Simulation summary

According to HSE06, Hf<sub>3</sub>In<sub>4</sub>O<sub>12</sub> (P-1) has a computed energy gap of 4.28 eV.

At the r2SCAN level, Co3B (Pnma) shows a calculated density of 8.43 g/cm³, an energy above the convex hull of competing phases of 36 meV per atom, a crystal binding energy relative to isolated atoms of 5.20 eV per atom and a Fermi-level density of states of 0.78 per eV per atom. Experiment gives it a density of 8.13 g/cm³ (orthorhombic, theoretical density).